Calculated properties

compound  space group  theory  density of states within about 0.4 eV of the Fermi energy [states/eV per atom]
In7Au2Sr3  C2/m, No. 12  r2SCAN  0.408